{"compound": "B4 zinc(II) oxide", "system": "Br-on-O substitution (Br_O), charge +1, no free-carrier scattering, 1e20 defects/cm³", "method": "r²SCAN + T-matrix and Boltzmann transport", "remark": "this method missed its lab check on dopants that give free carriers; the defect's scattering is probably a little low; the longest shear waves are probably too slow", "mean phonon-defect scattering rate (0.5 THz) [ns⁻¹]": 0.026, "mean phonon-defect scattering rate (1 THz) [ns⁻¹]": 0.61}
{"compound": "β-gallium(III) oxide", "system": "Be-on-Ga substitution (Be_Ga), tetrahedral Ga site, charge +1, no free-carrier scattering, 1e20 defects/cm³", "method": "HSE06 (partly with r²SCAN force constants) + T-matrix and Boltzmann transport", "remark": "the same calculation in r2SCAN missed its lab check on dopants that give free carriers; the defect's scattering is probably a little low; the longest shear waves are probably too slow", "mean phonon-defect scattering rate (1 THz) [ns⁻¹]": 1.1}
{"compound": "zinc-blende AlAs", "space_group": "F-43m", "system": "B on As's site, neutral, 2 unpaired electrons, 1e20 defects/cm³", "method": "PBEsol (partly with r²SCAN force constants) + T-matrix and Boltzmann transport", "remark": "the same calculation in r2SCAN missed its lab check; leaves out scattering by the defect's spin or reorientation; rough, as its electronic state depends on the k-points; sensitive to a small gap between the defect's levels", "mean phonon-defect scattering rate (0.5 THz) [ns⁻¹]": 0.14, "mean phonon-defect scattering rate (1 THz) [ns⁻¹]": 3.3, "mean phonon-defect scattering rate (1.5 THz) [ns⁻¹]": 32, "mean phonon-defect scattering rate (2 THz) [ns⁻¹]": 80, "mean phonon-defect scattering rate (3 THz) [ns⁻¹]": 120, "mean phonon-defect scattering rate (4 THz) [ns⁻¹]": 110}